{"formula": "(010) orthorhombic CdHgTe3Zn surface", "sg": "Imm2, orthorhombic", "case": "6.9 Å slab", "xc": "HSE06@PBE", "ionisation energy [eV]": 5.5}
{"formula": "(11-20) rhombohedral ordered In0.2Ga0.8P surface", "sg": "R3m, rhombohedral", "case": "5.9 Å slab", "xc": "DFT (PBEsol)", "electron affinity χ [eV]": 5.0}
{"formula": "monoclinic ordered Hf0.5Zr0.5O2", "sg": "P21, monoclinic", "xc": "r2SCAN meta-GGA", "remark": "doubtful", "harmonic average of the effective mass of holes over crystal directions [m0]": 2.401}
{"formula": "monoclinic HfPtS4", "sg": "C2/m, monoclinic", "xc": "DFT-LDA", "average volume per atom [Å^3/atom]": 19}
{"formula": "TaMoCo6", "sg": "P4/mmm", "case": "Ti substituting for Ta, 1 in 4", "xc": "r2SCAN meta-GGA", "electronic DOS in a window of about ±0.4 eV centered on the Fermi energy [states/eV per atom]": 0.795}
{"formula": "MoMn", "sg": "Cmmm", "case": "(010) surface, 8.5 Å film", "xc": "DFT (PBEsol)", "magnetization M [μ_B/atom]": 0.7}
{"formula": "tetragonal ordered Mg0.5Cd0.25Zn0.25S", "sg": "I-42m, tetragonal", "case": "point defect Cu_Zn, (001)-oriented, in-plane biaxial strain of +1.2%, 1 of 4 sites doped", "xc": "DFT (PBE)", "a-axis length [angstrom]": 5.781, "c-axis lattice parameter [angstrom]": 11.05, "average distance from the dopant site to its 4 nearest neighbors [angstrom]": 2.334, "relative variation of the volume per atom [%]": -0.362}
{"formula": "(010) monoclinic BS3Tl surface", "sg": "P21/c, monoclinic", "case": "17.6 Å slab", "xc": "HSE06@PBE", "theoretical VBM–CBM gap [eV]": 2.7}